Computed values

Within r²SCAN+rVV10, from the Fermi surface, In3Se2 (indium selenide) (#166) is found to have a mean plasma frequency of 3.15 eV.

Hf2ZrCo2Si3 (hafnium zirconium cobalt silicide) (#63) was studied in r2SCAN, where its redness a* less yellowness b* equals -0.3.

Within phonons at Γ and the response to a field (r²SCAN), ordered ZnSe0.8S0.2 (#160) is found to have a static permittivity, as AMSET was given it of 9.3 and a polar phonon's effective energy of 33 meV.

Within Boltzmann equation in r²SCAN+rVV10, BaSrMgP2 (barium strontium magnesium phosphide) (#36) is found to have a share of the lattice thermal conductivity that is tunnelling between modes at 300 K by the Boltzmann equation in r2SCAN of 4.03 %, a ratio of the best direction's lattice thermal conductivity to the worst's at 300 K by the Boltzmann equation in r2SCAN of 2.35, a lattice thermal conductivity in its worst direction at 300 K by the Boltzmann equation in r2SCAN of 1.67 W/(m K), a mean width of the phonons, as a share of their frequency, at 300 K by the Boltzmann equation in r2SCAN of 1.65 % and a mean lattice thermal conductivity at 300 K by the Boltzmann equation in r2SCAN of 2.83 W/(m K).

The (101) surface plane of Sr4Cu2O7 (strontium copper oxide) (#14) was studied in r2SCAN, where its surface energy equals 0.9 J/m².

Within r2SCAN, RaMnPF (#129) is found to have a volume of 22 Å³ per atom.

Sr2BeSi2O7 (#113) was studied in HSE06, where its calculated band gap equals 6.8 eV.

Within r2SCAN, Ti5C3As2 (#166) is found to have a net moment of 0.0 μB per atom.

Within HSE06, SiTeS (#14) is found to have a calculated band gap of 2.3 eV.

The (211) surface of Ta2Ge (I4/mcm) was studied in r2SCAN, where its work function equals 4.4 eV.

Within r2SCAN, the (111) surface plane of Hg-Cd compound HgCd2 (#139) is found to have a surface energy of 0.5 J/m².

Within r2SCAN, In2ZrSe3 (indium zirconium selenide) (#11) is found to have an energy of formation of -1.0 eV per atom.